First-principles data

With r2SCAN, we obtain for the (110) surface of half-Heusler TiCoSb (space group F-43m) (no spin) an IP of 4.42 eV.

Calculations on spinel CdSc2S4 with r²SCAN+rVV10 yield a V/N of 22.1 A^3/atom.

With r²SCAN+rVV10, we obtain for ZnInO(PO4) (space group P212121, no. 19) a magnetic moment of 0.00 μ_B/atom.

With r2SCAN, we obtain for Mn4Al5Bi (space group P4/nmm, no. 129) a V/N of 16.5 A^3/atom.

Calculations on NiCu2Au5 (space group P4/mmm, no. 123) with r2SCAN yield a ΔH_f of 0.00 eV/atom.

Calculations on TlGa2AlAs4 (space group I-4) with r2SCAN yield a ΔH_f of -0.35 eV/atom.

With r²SCAN+rVV10, we obtain for WMoO6 (space group P21/m) a V/N of 12.3 A^3/atom.

Calculations on a TlCaPb2SnV3O12(100) slab (space group P-1, no. 2) with r2SCAN (remark: perhaps lowered by a distortion) yield an E_surf of 0.30 J m⁻².

Calculations on ScRhGe (space group P-62m, no. 189) with r2SCAN yield a V/N of 16.5 A^3/atom.

With r2SCAN, we obtain for Ba4Tb8Rh14Ir9 (space group P2/m, no. 10) a ΔH_f of -0.64 eV/atom.

With r2SCAN, we obtain for a Ba3Mg4Si4(011) slab (space group Immm, no. 71) an E_surf of 0.66 J m⁻².

Calculations on Cs2SnSe2S (space group C2/m, no. 12) with r²SCAN+rVV10 yield an incompressibility of 16 GPa.

With HSE06+D3, we obtain for TlAl7P8S32 (space group P2, no. 3) a magnetic moment of 0.00 μ_B/atom.

Calculations on SrMg2As2 (space group P-3m1, no. 164) with HSE06 yield a theoretical direct gap E_g^dir of 2.32 eV.

Calculations on Ba3BiO5 (space group C2, no. 5) with r²SCAN+rVV10 yield a magnetic moment of 0.00 μ_B/atom.

Calculations on MoPoO5 (space group P21/c, no. 14) with r2SCAN yield an incompressibility of 57 GPa.